DFT results

Calculations on an ordered monolayer of the phosphonic acid C7H9O3P (R-PO(OH)2 → RPO3H* + ½ H2, R = benzyl) on clean Pt(111) with r²SCAN+rVV10 on rev-vdW-DF2 geometries (remark: not checked against measurements; a small difference, which magnifies errors; at one density or more, includes a rearrangement of the surface) yield a reaction energy per added molecule (on going from 3.75 to 4.28 per nm², negative if favourable) of -0.3 eV.
Calculations on an ordered monolayer of the carboxylic acid C9H18O2 (R-COOH → RCOO* + ½ H2, R = octyl) on clean Nb(110) with optB88-vdW on rev-vdW-DF2 geometries (remark: not checked against measurements; a small difference, which magnifies errors; at one density or more, a carboxylate has bent over, and binds through its carbon too) yield a reaction energy per added molecule (on going from 3.72 to 4.34 per nm², negative if favourable) of -3.5 eV and a reaction energy per added molecule (on going from 4.34 to 5.21 per nm², negative if favourable) of -3.0 eV.